Simulation summary

## CoSn2 (space group I4/mcm), +3% uniaxial strain along [100]
DFT-PBEsol results
calculated E_gap: 0.0 eV